Calculated properties

r2SCAN meta-GGA run on LuNi4Ga (F-43m) finished: electron-phonon coupling strength λ = 0.415, mean free path of electrons at 300 K = 3.456 nm
DFT (PBEsol) run on Au4Al (C2/m), on the lattice of Zn4Al finished: electron-phonon coupling strength λ = 0.309, mean free path of electrons at 300 K = 17.19 nm
r2SCAN meta-GGA run on TiIr7 (#225) finished: electron-phonon coupling strength λ = 0.407, mean free path of electrons at 300 K = 8.239 nm
r2SCAN meta-GGA run on CaInGe (#12) finished: electron-phonon coupling strength λ = 0.661, mean free path of electrons at 300 K = 6.613 nm
DFT (PBEsol) run on IrO2 (P42/mnm), +2% uniaxial strain along [110] finished: electron-phonon coupling strength λ = 0.159, mean free path of electrons at 300 K = 15.38 nm
r2SCAN meta-GGA run on Ti4C3N (#65) finished: electron-phonon coupling strength λ = 0.352, mean free path of electrons at 300 K = 10.48 nm
r2SCAN meta-GGA run on MoIr7 (#225) finished: electron-phonon coupling strength λ = 0.387, mean free path of electrons at 300 K = 8.446 nm
r2SCAN meta-GGA run on VH (#66) finished: electron-phonon coupling strength λ = 0.292, mean free path of electrons at 300 K = 9.894 nm
r2SCAN meta-GGA run on Pt3Rh (Cmmm) finished: electron-phonon coupling strength λ = 0.650, mean free path of electrons at 300 K = 3.850 nm
DFT (PBEsol) run on TaW (#11) finished: electron-phonon coupling strength λ = 0.385, mean free path of electrons at 300 K = 10.78 nm
r2SCAN meta-GGA run on ScZrZn2 (#225) finished: electron-phonon coupling strength λ = 0.394, mean free path of electrons at 300 K = 3.267 nm
DFT (PBEsol) run on NbTa2Mo (Fm-3m), on the lattice of NbW2Mo finished: electron-phonon coupling strength λ = 0.592, mean free path of electrons at 300 K = 6.804 nm